DFT results

1. CuScSe2 (Pnma): DFT (PBEsol) lowest zone-center optical phonon frequency (negative if imaginary) 46.71 cm^-1
2. C3Hf2Mo (P3m1): HSE06 hybrid DFT lowest zone-center optical phonon frequency (negative if imaginary) 58.95 cm^-1